With OFR2, we obtain for MoRh (P4/mmm) (-0.8% (001) biaxial strain) a mean atomic volume of 14.2 A^3/atom.